| Formula | Symmetry | Case | Theory | Remark | Formation enthalpy [eV] |
|---|---|---|---|---|---|
| δ′-Ti2N | I41/amd | neutral O interstitial, 30-atom cell, Ti-rich | GGA-PBEsol | - | -5.0 |
| TiVCo₂Si₂ (titanium vanadium cobalt silicide) | No. 31 | point defect Ti_V⁰, 24-atom host supercell, chemical potentials taken from the elemental phases | r²SCAN | - | -0.7 |
| La-Pd-Ga compound LaPd₂Ga₃ | No. 191 | point defect Ga_Pd⁰, 36-atom host supercell, chemical potentials taken from the elemental phases | MACE-MPA-0 (machine-learned potential) | - | 1.2 |
| Ga₃AlP₂As₂ | No. 160 | point defect Pᵢ⁰, 32-atom host supercell, chemical potentials taken from the elemental phases | WC | doubtful: it includes the strain energy of another functional's geometry | 2.9 |